Calculated properties

GaSbO4 (P3121) / SevenNet-0 (machine-learned potential) / elastic stiffness constant C44: 17.36 GPa / ν (Hill average): 0.277 / polycrystalline longitudinal sound velocity: 3.120 km/s / polycrystalline shear wave velocity: 1.732 km/s / Debye temperature from elastic wave velocities: 227.2 K
GaIn2As3 (P3m1) / PBE (remark: doubtful) / elastic stiffness constant C44: 24.53 GPa / ν (Hill average): 0.294 / Vickers hardness HV from an empirical formula: 3.704 GPa / polycrystalline longitudinal sound velocity: 4.004 km/s / polycrystalline shear wave velocity: 2.164 km/s / Debye temperature from elastic wave velocities: 237.7 K
bcc W / r2SCAN / elastic stiffness constant C44: 147.1 GPa / ν (Hill average): 0.293 / polycrystalline longitudinal sound velocity: 5.290 km/s / polycrystalline shear wave velocity: 2.860 km/s / Debye temperature from elastic wave velocities: 379.4 K; vs experiment: C44 = 160.7 GPa (single crystal, 298 K), Poisson's ratio = 0.27 (polycrystal, 298 K), longitudinal speed of sound = 5220 m/s (298 K, annealed), transverse speed of sound = 2.865 km/s (bcc, polycrystal, powder-sintered, density 18.780 g/cm3), Debye temperature = 310 K (approximate value)
In2Al3P2As3 (R3m) / MACE-MPA-0 (machine-learned potential) / elastic stiffness constant C44: 25.56 GPa / ν (Hill average): 0.318 / Vickers hardness HV from an empirical formula: 4.547 GPa / polycrystalline longitudinal sound velocity: 5.277 km/s / polycrystalline shear wave velocity: 2.728 km/s / Debye temperature from elastic wave velocities: 313.0 K